| Compound | Symmetry | Theory | Calculated band-gap energy [eV] |
|---|---|---|---|
| monoclinic hafnium titanium oxide Hf3TiO2 | No. 12 | HSE06 hybrid DFT | 0.0 |
| PtNi3 | I4/mmm | PBEsol+DMFT | 0.0 |